- substitutional Mn on Si sites at the Σ11 (113)[1-10] STGB in fluorite CoSi2, solute concentration per unit boundary area: 1.07 nm⁻²: PBEsol (remark: not checked against measurements) segregation energy from the same sort of site in bulk CoSi2 (negative if bound) at the most stable site -0.22 eV